Computed values

Formula & Symmetry & Functional & Result & expt. \\
\hline
Ru3Sn7 & Im-3m & r2SCAN, from the optical spectrum & free-carrier plasma frequency ωp 2.79 eV & - \\
Ca3SnTe4 & P4/mmm & r2SCAN & ρ_calc 4.77 g/cm3; energy relative to competing phases 11 meV atom⁻¹; cohesive energy 3.82 eV atom⁻¹ & - \\
PaCF & C2/m & r2SCAN & cell volume per atom 14.2 A^3/atom & - \\
CuPt-ordered InGaP2 & R3m & r2SCAN & electronic dielectric permittivity εel (r2SCAN meta-GGA) 9.71 & - \\
HfTa3Si2 & Fmm2 & anisotropic Eliashberg theory in r2SCAN & anisotropic Migdal–Eliashberg critical temperature Tc calculated with r²SCAN 0.7 K & - \\
cinnabar CdTe & P3221 & HSE06+D3 & ΔHf -0.41 eV atom⁻¹ & CdTe (zincblende, F-43m): formation enthalpy = -22.1 kcal/mol \\
ZnBe3Te4 & I-42m & r2SCAN & ΔHf -0.48 eV atom⁻¹ & - \\
Nb2VB6 & P6/mmm & PBEsol & ρ(300 K) 10.3 μΩ cm & - \\
ordered CuInSe0.5S1.5 & C2 & HSE06 & cell volume per atom 22.3 A^3/atom & - \\
4Hb-tantalum disulphide & - & r2SCAN, intrinsic part, bands filled at 300 K & collinear spin Hall conductivity from r2SCAN with spins parallel to the spin current 25 ħ/e S/cm; r2SCAN SHC -26 ħ/e S/cm & - \\
Al11S16(001) surface & P-4m2 & r2SCAN & WF 3.57 eV & - \\
potassium chromite (KCrO2) & P63/mmc & r2SCAN+U & ρ_calc 4.27 g/cm3; energy relative to competing phases -68 meV atom⁻¹ & - \\
Sc2TiN3 & I4/mmm & r2SCAN+rVV10 & bulk modulus B0 239 GPa & - \\
Bi14WO24 & P1 & HSE06 & ΔHf -1.24 eV atom⁻¹ & - \\
Ti3MoGa2 & P-3m1 & PBEsol & ΔHf -0.48 eV atom⁻¹ & - \\
CaCdGe2As4 & I-4 & r2SCAN & G-modulus 10 GPa; Young's modulus 28 GPa & - \\